Computed values

When gaseous ZnClBr⁻ (doublet, anion of: bromochlorozinc) is calculated with ωB97X-D3(BJ), the zero-point energy is 0.037 eV.

We ran ωB97X-D3(BJ) on gaseous RhMe(CO)4⁺ (doublet, cation of: tetracarbonyl(methyl)rhodium) and found that its zero-point energy is 1.887 eV.

When gaseous ZrCl3(OEt)⁻ (doublet, anion of: trichloro(ethoxo)zirconium) is calculated with ωB97X-D3(BJ), the zero-point energy is 1.988 eV.

When gaseous WF5(OtBu) (name: (tert-butoxo)pentafluorotungsten) is calculated with ωB97X-D3(BJ), the zero-point energy is 3.788 eV.

We ran ωB97X-D3(BJ) on gaseous IrOCl2⁺ (singlet, cation of: dichlorooxoiridium) and found that its zero-point energy is 0.161 eV.

We ran ωB97X-D3(BJ) on gaseous In(iPr)2 (name: diisopropylindium) and found that its zero-point energy is 5.049 eV.

We ran ωB97X-D3(BJ) on gaseous AlMe2Br⁺ (doublet, cation of: bromodimethylaluminium) and found that its zero-point energy is 1.926 eV.

When gaseous OsO2Cl⁻ (singlet, anion of: chlorodioxoosmium) is calculated with ωB97X-D3(BJ), the zero-point energy is 0.187 eV.

When gaseous SnH(NH2)2⁻ (singlet, anion of: diamidohydridotin) is calculated with ωB97X-D3(BJ), the zero-point energy is 1.497 eV, the lowest harmonic wavenumber is 167 cm-1 and the highest harmonic wavenumber is 3583 cm-1.

When gaseous ZrH2Cl2⁺ (doublet, rearranged, cation of: dichlorodihydridozirconium) is calculated with ωB97X-D3(BJ), the zero-point energy is 0.465 eV, the lowest harmonic wavenumber is 82 cm-1 and the highest harmonic wavenumber is 3851 cm-1.

When gaseous SeHI⁺ (doublet, cation of: hydridoiodoselenium) is calculated with ωB97X-D3(BJ), the zero-point energy is 0.219 eV.

When gaseous MoF4(NH2)⁺ (singlet, cation of: amidotetrafluoromolybdenum) is calculated with ωB97X-D3(BJ), the zero-point energy is 1.001 eV, the lowest harmonic wavenumber is 117 cm-1 and the highest harmonic wavenumber is 3613 cm-1.

When gaseous SiF(OMe)2 (name: fluorodimethoxosilicon) is calculated with ωB97X-D3(BJ), the zero-point energy is 2.410 eV.

We ran ωB97X-D3(BJ) on gaseous Ta(NtBu)(OH)3 (name: (tert-butylimido)trihydroxotantalum) and found that its zero-point energy is 4.528 eV.

When gaseous MoCp(NO)⁻ (quartet, anion of: (cyclopentadienyl)(nitrosyl)molybdenum) is calculated with ωB97X-D3(BJ), the zero-point energy is 2.451 eV.

When gaseous SeH(CF3) (name: hydrido(trifluoromethyl)selenium) is calculated with ωB97X-D3(BJ), the zero-point energy is 0.603 eV, the lowest harmonic wavenumber is 155 cm-1 and the highest harmonic wavenumber is 2500 cm-1.

We ran ωB97X-D3(BJ) on gaseous styrene⁺ (doublet, cation of: styrene) and found that its zero-point energy is 3.654 eV.

When gaseous Mo(iPr)Cl5 (name: pentachloro(isopropyl)molybdenum) is calculated with ωB97X-D3(BJ), the zero-point energy is 2.769 eV.

When gaseous HfOF (name: fluorooxohafnium) is calculated with ωB97X-D3(BJ), the zero-point energy is 0.112 eV.

When gaseous TaFCl2 (name: dichlorofluorotantalum) is calculated with ωB97X-D3(BJ) (remark: a ground state's spin is unsure), the zero-point energy is 0.114 eV.

When gaseous Si(SiMe3)Cl3⁺ (doublet, cation of: trichloro(trimethylsilyl)silane) is calculated with ωB97X-D3(BJ), the zero-point energy is 3.192 eV.

We ran ωB97X-D3(BJ) on gaseous BH2(NHtBu)⁺ (doublet, cation of: (tert-butylamino)borane) and found that its zero-point energy is 4.307 eV.

We ran ωB97X-D3(BJ) on gaseous ScCl2Br⁻ (doublet, anion of: bromodichloroscandium) and found that its zero-point energy is 0.074 eV.

We ran ωB97X-D3(BJ) on gaseous WCl(OH)⁺ (quartet, cation of: chloro(hydroxo)tungsten) and found that its zero-point energy is 0.398 eV.